rhombohedral AlLaO3 (space group R-3c), Ag interstitial migration, path: the lowest for long-range travel, charge +2; DFT-r2SCAN (remark: rough, as the host's stress is far from linear; the supercell may bias an open shell's anisotropy; depends on the cell's size; not checked against measurements); migration barrier at a hydrostatic volume change of -1.5%: 2.038 eV; migration barrier at a hydrostatic volume change of +1.5%: 1.855 eV; migration barrier at +2% biaxial strain in the (001) plane: 1.752 eV
sinoite (N2OSi2), Pt interstitial migration, path: the lowest for long-range travel along one line, charge 0; DFT-r2SCAN (remark: a rival form or path lies close; not checked against measurements); migration barrier at a hydrostatic volume change of -1.5%: 0.801 eV; migration barrier at a hydrostatic volume change of +1.5%: 0.749 eV; migration barrier at -2% biaxial strain in the (001) plane: 0.868 eV; migration barrier at +2% biaxial strain in the (001) plane: 0.726 eV; migration barrier at -1% strain under uniaxial stress along [100]: 0.760 eV; migration barrier at +1% strain under uniaxial stress along [100]: 0.788 eV